First-principles data

With PBEsol, we obtain for TiSnSe4 (110) [Imma] (7.8 Å thick layer) a mean nearest-neighbour distance of 2.514 Å, a z_max − z_min of the slab's atomic positions of 6.021 Å and a minimum interatomic distance of 2.416 Å.
Calculations on the (11-20) surface of TaNbCN [R3m] (6.3 Å film) with PBEsol yield a mean nearest-neighbour distance of 2.087 Å, a z_max − z_min of the slab's atomic positions of 4.757 Å and a minimum interatomic distance of 2.025 Å.
Calculations on body-centered cubic W (111) (4.6 Å thick layer) with PBEsol yield a mean nearest-neighbour distance of 2.485 Å, a z_max − z_min of the slab's atomic positions of 3.141 Å and a minimum interatomic distance of 2.428 Å.
Calculations on PtCu4 (10-11) [R-3m] (9.0 Å thick layer) with LDA yield a mean nearest-neighbour distance of 2.444 Å, a z_max − z_min of the slab's atomic positions of 7.977 Å and a minimum interatomic distance of 2.391 Å.